First-principles data

At the r2SCAN meta-GGA level, ordered Mg0.5Zn0.5Pt3 (space group P4/mmm, No. 123) shows a density of states at the Fermi level with spin-orbit coupling of 0.96 per eV per atom and an E_coh with spin-orbit coupling of 4.72 eV atom⁻¹.
At the r2SCAN meta-GGA level, Ag3Au2Zn (space group Cmmm, No. 65) shows a density of states at the Fermi level with spin-orbit coupling of 0.27 per eV per atom.
According to r2SCAN meta-GGA, SrCu4SbP2 (space group P4/mmm) has a density of states at the Fermi level with spin-orbit coupling of 0.31 per eV per atom.
At the r²SCAN+rVV10 level, Bi2GaLa (space group P21/m, No. 11) shows a density of states at the Fermi level with spin-orbit coupling of 0.47 per eV per atom.
According to r2SCAN meta-GGA, AuSrZn11 (space group C2/m, No. 12) has a density of states at the Fermi level with spin-orbit coupling of 0.33 per eV per atom.
At the r²SCAN+rVV10 level, NbPtTe5 (space group Cmcm, No. 63) shows a density of states at the Fermi level with spin-orbit coupling of 0.22 per eV per atom.
According to r2SCAN meta-GGA, Au2PtY5 (space group Pbam, No. 55) has a density of states at the Fermi level with spin-orbit coupling of 0.81 per eV per atom.
According to r²SCAN+rVV10, Au3SbTe (space group R3m) has a density of states at the Fermi level with spin-orbit coupling of 0.04 per eV per atom.